Compound; Symmetry; Case; expt.; Theory; Result
CsCl-type LiAg; -; (110) surface, 6.7-Å-thick slab; -; revPBE; density of states within about 0.2 eV of the Fermi level 0.300 states/eV per atom
HfSn₃S₈; -; ultrathin sheet; -; DFT (PBE); electron affinity 5.78 eV
monoclinic InAl₂BP₄; No. 6; -; -; GFN1-xTB (tight binding); volume 20.1 Å³ per atom
monoclinic ScGaYAlN₄; No. 6; -; -; DFT (PBEsol); volume 13.1 Å³ per atom
tetragonal ordered Sn₀.₇₅Si₀.₂₅; No. 115; -; -; GFN1-xTB (tight binding); volume 30.6 Å³ per atom
HfSeTe; P3m1; sheet, 4 layers; -; LDA+SOC; density of states within about 0.2 eV of the Fermi level 0.245 states/eV per atom
AlAs; -; (110) surface, 14.1-Å-thick slab; bulk AlAs (F-43m): smallest direct gap = 3.1 eV; r²SCAN+D3(BJ); theoretical smallest direct gap 1.715 eV
tetragonal InGa₂As₃; No. 119; -; -; GFN1-xTB (tight binding); bulk modulus 61 GPa
rhombohedral GeGa₂Te₄; No. 160; -; -; rVV10; "lattice constant a 4.146 Å; lattice constant c 40.24 Å; density 6.007 g/cm³; mean distance to the nearest neighbour 2.841 Å; mean spacing of the layers 13.41 Å"
hexagonal WO3; P6/mmm; (11-20) surface, 4.9 Å film; WO3 (phase not stated): work function = 6.7 eV (approximate, oxide layer formed on WSe2); DFT (PBE); work function 5.84 eV
trigonal SnSi₂Ge₃; No. 156; -; -; SevenNet-l3i5 (machine-learned potential); bulk modulus 66 GPa
orthorhombic Zr₂Ti₂CrN₅; No. 71; (010) surface, 6.5-Å-thick slab; -; SevenNet-0 (machine-learned potential); surface energy 1.27 J/m²
cubic GaN; -; (110) surface, 11.3-Å-thick slab; "GaN (P63mc): ionisation energy = 7.5 eV (p-type; sum of electron affinity and band gap)"; WC; ionization energy 5.82 eV
rhombohedral Nb₂CN; No. 166; neutral vacant N site, periodic cell with 28 atoms; -; DFT (PBEsol); density of states within about 0.4 eV of the Fermi level 0.334 states/eV per atom
SnGeSiN4; Cc; In substituting for Sn, 1 in 4; -; TPSS; "net spin moment of the cell 0.999 μB; largest spin moment on one atom 0.141 μB"
monoclinic ordered WS₁.₇₅Te₀.₂₅; No. 8; -; -; PBE+D3(BJ); electron effective mass 0.54 electron masses